Computed values

amorphous In-Ga mixed oxide with a molar In-to-Ga ratio of 1:1, O atom (bonded to 2 In and 1 Ga at 1.82 to 2.16 Å), melt-quench model no. 2, without defects
functional: r2SCAN with semicore states
remark: such values missed their lab check; a learned potential made the glass
¹⁷O quadrupole coupling C_Q (eQV_zz/h): 5.12 MHz

reaction Mo((CH3)3CN)2(N(CH3)2)2* → Mo((CH3)3CN)2(CH3NCH2)(N(CH3)2)* + H* on Si-terminated hexagonal MoSi2(10-11)
functional: optB88-vdW//rev-vdW-DF2
remark: the same calculation in rev-vdW-DF2 missed its lab check; further bonds break past the saddle
E_a from the adsorbed reactant: 1.19 eV
energy of the activated complex relative to the reactant in the gas phase: -1.22 eV

exchange reaction Nb(CH3)3Cl2(g) + Al(CH3)3(g) → Nb(CH3)4Cl(g) + Al(CH3)2Cl(g)
functional: collision-limit rate theory on CCSD(T)//ωB97X-D3(BJ)
remark: not checked against measurements; no saddle was found, and the real rate may be far lower; a second search found a slower path, over a saddle
upper limit to log₁₀ k at 100 °C (high-pressure limit, k in cm³ molecule⁻¹ s⁻¹): -11.5
upper limit to log₁₀ k at 200 °C (high-pressure limit, k in cm³ molecule⁻¹ s⁻¹): -11.0
upper limit to log₁₀ k at 300 °C (high-pressure limit, k in cm³ molecule⁻¹ s⁻¹): -10.7
upper limit to log₁₀ k at 400 °C (high-pressure limit, k in cm³ molecule⁻¹ s⁻¹): -10.4

Na atom dissolved interstitially in amorphous Zr2Al2O7, midgap Fermi level
functional: HSE06 on r2SCAN geometries
remark: not checked against measurements; a learned potential made the glass
energetically favoured charge state: 1 e

tetragonal GeSi3 (P-4m2, #115), Cr in an interstitial position (Cr(i)), atomically ordered alloy
functional: r2SCAN meta-GGA
Cr–Si nearest-neighbour bond length for charge 0: 2.47 Å

cubic platinum (Fm-3m, #225), freestanding 3.05 nm thick membrane with (110) surface orientation, made, 22 ML, T = 300 K, I ∥ [001]
functional: r2SCAN on rescaled PBEsol geometries
remark: not checked against measurements
ballistic conductance per unit width: 63.9 G₀/nm
ballistic conductance per unit area: 1.61 ×10¹⁵ S/m²
specific ballistic conductance (G/A) divided by its bulk value: 0.781
bulk-normalized conductivity (CRTA, same τ as bulk): 0.589

gas-phase dissociation WCl5(NCMe)⁻ → WCl4(NCMe) + Cl⁻, NCMe: acetonitrile
functional: ωB97M-V//ωB97X-D3(BJ)
remark: not checked against measurements
E_diss at 0 K: 2.08 eV

baddeleyite-type hafnium dioxide, complex formed by a substitutional F impurity at the O site and H in an interstitial position (F(O)–H(i)), lowest-energy configuration for each charge state
functional: DD-r2SCAN
remark: its two charges lie on unlike sites or axes; not checked against measurements
trap level E_t − E_v (0/-2): 6.09 eV
pressure coefficient of ε(0/-2) − E_V: 21 meV/GPa
pressure dependence of the (0/-2) level depth below E_C, d(E_C − E_T)/dP: -13 meV/GPa

W(110) (clean surface), inhibitor layer of phenylphosphonic acid (bound by PhPO3H2 → PC6H6O3* + ½ H2), 1.48 nm² periodic slab, molecular surface concentration 0.7 nm⁻²
functional: r2SCAN+rVV10
fraction of surface area covered by the molecules' vdW spheres: 0.31
diameter of the widest gap between adsorbed molecules: 7.0 Å
average height of each molecule's highest atom above the surface: 4.6 Å

w-Al0.83Sc0.17N:La with La at 16.7% of cation sites, no applied stress, one SQS realization with cell contents Al32Sc8La8N48, uniformly poled (one domain)
functional: r2SCAN+rVV10
remark: this method missed its lab check
piezoelectric tensor component d33: 13.8 pm/V
piezoelectric tensor component d31: -5.8 pm/V
piezoelectric tensor component d15: -8.9 pm/V
d33,f (clamped film, along c): 8.20 pm/V

gaseous NiCl, name: nickel monochloride
functional: ωB97M-V//ωB97X-D3(BJ)
remark: not checked against measurements; an electronic state is unsure
adiabatic ionization potential: 9.22 eV

pristine NiSi(010) in the Pnma setting with b as the smallest lattice parameter, surface Ni atom (bonded to 4 Si, and to Cl of the adsorbate; 0.2 Å above the adsorbate-free surface's top heavy atom; one of 2 alike) beside intact adsorbed SiMeCl3, adsorption density 0.89 nm⁻²
functional: PBEsol ΔSCF on r2SCAN+rVV10 geometries
remark: its lab check passed, but had no case like this; the thin slab distorts; the surface is metastable, as it has a lower form; at best metastable, as a reacted form is lower
Ni 2p3/2 core-level shift with respect to the substrate line: -0.84 eV

Si0.5Ge0.5(100)-(2×1), with one H on each dimer atom, etch step (*Ge)2(*GeH)Si(OH) + H2O(g) + H2O(g) → (*Ge)2Si(OH)2 + *GeH2 + H2O(g) (H2O breaking the Si-Ge dimer bond, with a second H2O as the proton's relay), at the Si that starts bonded to O at 1.66, Ge at 2.39, Ge at 2.39 and Ge at 2.46 Å, whose 2.46 Å bond breaks, 1.22 nm² cell
functional: r2SCAN+rVV10
remark: one random arrangement of the alloy
out-of-plane dipole change per cell at the transition state (relative to the surface before reaction, positive outwards): 0.25 e Å
TS Hirshfeld charge (reacting Ge atom): -0.10 e
TS Hirshfeld charge (reacting Si atom): 0.28 e
outward surface dipole change per cell from before to after the step, with any gas-phase product removed: -0.03 e Å

the reaction cyclo[CH(SiI)CHCHCHCH]* → cyclo[CH(Si)CHCHCHCH]* + I* on Ru/Si-terminated CsCl-type RuSi(110)
functional: harmonic transition-state theory on RPBE//rev-vdW-DF2
remark: close to its periodic image, so may depend on the cell's size; the barrier may be far too high, as the path may not begin at the reactant's lowest pose; DFT didn't follow the whole path
log10 of the forward rate coefficient in s⁻¹ at 200 °C: 4.6
log10 of the forward rate coefficient in s⁻¹ at 300 °C: 6.0
log10 of the forward rate coefficient in s⁻¹ at 400 °C: 6.9
log10 of the reverse rate coefficient in s⁻¹ per surface site at 300 °C, for unit coverages of the reacting species: 8.5

amorphous In-Ga mixed oxide with a molar In-to-Ga ratio of 3:1, O atom (bonded to 2 In and 1 Ga at 1.87 to 2.15 Å), melt-quench model no. 3, without defects
functional: LAK on r2SCAN geometries
remark: such values missed their lab check; a learned potential made the glass
¹⁷O quadrupole coupling C_Q (eQV_zz/h): 5.09 MHz

(Ga, V) co-doped monoclinic Hf0.5Zr0.5O2 (P21/c) with 9.38% Ga and 9.38% V on the cation sites, fully relaxed, single Hf13Zr13Ga3V3O64 SQS
functional: r2SCAN+rVV10
effective coordination of Ga atoms: 4.9
average bond length l_av of Ga: 1.949 Å
effective coordination of Hf atoms: 6.3
average bond length l_av of Hf: 2.109 Å
effective coordination of Zr atoms: 6.4
average bond length l_av of Zr: 2.122 Å

a-InGaZnO4 cooled at a rate of 3 × 10¹² K/s, O atom (neighbours In at 2.02 Å (which has 5 O), In at 2.05 Å (5 O), In at 2.17 Å (5 O); 2.24 Å from the defect) at an O vacancy (charge +2; the missing O was bonded to 3 In; nearest metals In at 2.3 Å, In at 2.6 Å, In at 2.7 Å, Ga at 2.8 Å and Ga at 3.1 Å), spectral broadening 1 eV, measured ZnO peak used as the energy calibration standard
functional: LAK with a full core hole on r2SCAN geometries
remark: not checked against measurements; a learned potential made the glass
O K-edge absorption intensity at the top of peak 1 of 3 (as a cross section): 0.82 Mb
O K-edge absorption cross section at the 2nd of 3 peaks: 0.70 Mb
peak absorption cross section σ_peak at the oxygen K edge (3rd peak out of 3): 0.70 Mb

cubic yttrium(III) oxide, C in an interstitial position (C(i)), Δμ_i = 0 for all elements, relative to the elemental phases
functional: HSE06 hybrid DFT
remark: a lower state may be missing; not checked against measurements
defect formation enthalpy with the Fermi energy at midgap: 4.12 eV
defect charge state q (E_F at midgap): 2 e
formation energy in the +4 charge state with the Fermi level at the valence band maximum: -6.53 eV
formation energy in the +2 charge state with the Fermi level at the valence band maximum: -1.53 eV
formation energy in the +1 charge state with the Fermi level at the valence band maximum: 1.70 eV
formation energy in the 0 charge state with the Fermi level at the valence band maximum: 5.26 eV

4H-silicon carbide, substitutional O impurity at the C site (OC), lowest-energy configuration for each charge state
functional: HSE06 hybrid DFT
remark: not checked against measurements
change in defect formation energy at -1.5% volumetric strain under hydrostatic deformation, charge state 0: 52 meV
change in defect formation energy at +1.5% volumetric strain under hydrostatic deformation, charge state 0: -56 meV
change in defect formation energy at -2% biaxial strain in the (001) plane for charge state 0: -8 meV
change in defect formation energy at +2% biaxial strain in the (001) plane for charge state 0: -115 meV
formation energy at -1% strain under [100] uniaxial stress relative to the unstrained crystal, charge state 0, energetically most favourable orientation: -129 meV
formation energy at +1% strain under [100] uniaxial stress relative to the unstrained crystal, charge state 0, energetically most favourable orientation: -85 meV

δ-ZnCl2(100), reaction Zn(HCOO)* + Cl* + HCOOH(g) → Zn(HCOO)2* + HCl(g) at a top Zn atom (originally bonded to 4 Cl), 1.82 nm² cell
functional: r2SCAN+rVV10
remark: not checked against measurements
ligand uptake energy (negative = exothermic): 0.24 eV

single Ru dopant replacing a host atom 1.2 Å under the Rh(110) surface
functional: rev-vdW-DF2
Ru height above the topmost atoms of the clean surface: -1.20 Å
displacement Δr of Ru from its nominal lattice site: 0.00 Å
shortest Ru–Rh distance: 2.59 Å
QTAIM charge of Ru: 0.23 e
largest shift in a host atom's position: 0.03 Å

bare molybdenum (110) substrate, band of the antisymmetric Mo-N stretch of NH2 bonded to two Mo (one mode per cell) at the reacting site after the step NH3 → NH2* + H* (NH3 dissociates at a bond to H), 1.1 nm² surface cell
functional: rev-vdW-DF2
remark: such values missed their lab check in r2SCAN+rVV10; the product may have lower forms
harmonic vibrational frequency: 336 cm⁻¹

rutile SnO2 (P42/mnm), interstitial H, charge +1, Cs symmetry, local vibrational mode: the highest of 3, mainly a stretch of O-H
functional: RPBE at r2SCAN's lattice
remark: rough, as the stretch pulls hard on its neighbours
harmonic frequency: 3110 cm⁻¹

orthorhombic rhodium silicide (Rh2Si) (Pnma, #62), (001) slab, outer planes as cut: Rh/Rh/Si/Rh at depths of 0.0/0.8/1.5/1.7 Å, axes: 5.5 × 3.9 × 7.4 Å
functional: r2SCAN+rVV10//rev-vdW-DF2
remark: not checked against measurements
workfunction: 4.71 eV

C substituting for Si at the Σ3 (111)[1-10] symmetric tilt grain boundary in fluorite NiSi2, most stable site, one solute atom per 0.88 nm²
functional: r2SCAN meta-GGA
solute-to-nearest-Si distance for the C solute: 1.94 Å
solute-to-nearest-Ni distance for the C solute: 2.18 Å
net Bader charge of the C solute: -1.30 e
Voronoi volume of the C solute: 13.6 Å^3

gas-phase dissociative ionization e⁻ + SnMe2(OMe) → SnMe(OMe)⁺ + CH3 + 2 e⁻
functional: B2GP-PLYP-D3(BJ)//ωB97X-D3(BJ)
remark: not checked against measurements
thermochemical onset at 0 K: 9.17 eV

P21/c HfO2 with 3.12% of the cations replaced by Mg, charge-balanced by O vacancies at 1.56% site concentration, film constrained in plane to the (111) net of the polar phase, biaxially strained by +1%, own lowest-energy orientation, alloy modeled by one Hf31MgO63 SQS
functional: HSE06 on r2SCAN+rVV10 geometries
remark: not checked against measurements
HOMO offset relative to the polar Pca2_1 film, with levels aligned at the anions: -0.14 eV
CBM relative to the polar Pca21 film's CBM, anion-aligned: -0.04 eV

L21 ScAg2In
functional: PBEsol + Boltzmann transport with electron-phonon scattering
remark: the same calculation in r2SCAN missed its lab check
electron-phonon resistivity ρ_e-ph at T = 295 K: 19.4 μΩ-cm
λ_mfp at 295 K, from ρλ/ρ_e-ph: 7.57 nm

C on the O site of an amorphous Al2O3 film stacked between Mo(110) electrodes, electrode plane in contact with the oxide, interface 1, first shell of 1 Al + 3 Mo, defect coverage 8.9×10¹³ cm⁻²
functional: DFT (PBEsol)
remark: one site in one model; the defect moves or rebonds away from this site
Bader charge on C: -1.34 e

free pair of neutral sodium and silver atoms, lowest state found, E(AB) − E(A) − E(B)
functional: scalar-relativistic r2SCAN
remark: not checked against measurements
pair interaction energy at an interatomic distance of 0.5 Å: 1010.8 eV
pair interaction energy at an interatomic distance of 0.6 Å: 571.0 eV
pair interaction energy at an interatomic distance of 0.7 Å: 341.6 eV
pair interaction energy at an interatomic distance of 0.8 Å: 213.9 eV
pair interaction energy at an interatomic distance of 0.9 Å: 138.1 eV
pair interaction energy at an interatomic distance of 1 Å: 90.30 eV

amorphous 5:1:6 indium-gallium-zinc oxide, O atom (neighbours In at 2.09 Å (which has 5 O), In at 2.19 Å (6 O), In at 2.37 Å (6 O), In at 2.45 Å (6 O)), quenched structure 3, no defects, broadening of 1 eV, energy axis shifted so the ZnO peak matches experiment
functional: r2SCAN with half a core hole
remark: not checked against measurements; a learned potential made the glass
O K-edge absorption intensity at the top of peak 1 of 4 (as a cross section): 1.10 Mb
O K-edge absorption cross section at the 2nd of 4 peaks: 0.73 Mb
peak absorption cross section σ_peak at the oxygen K edge (3rd peak out of 4): 0.99 Mb
photoabsorption cross-section σ at O K-edge peak 4 of 4: 0.86 Mb

freestanding anatase (I41/amd) TiO2 (112) slab with 6 cation layers, lateral cell dimensions optimized, as-cut areas used, no adsorbates
functional: PBEsol on r2SCAN+rVV10 geometries
remark: not checked against measurements
surface formation energy (mean of both faces): 0.87 J m-2
vacuum-level difference ΔE_vac between the two sides (absolute value): 0.00 eV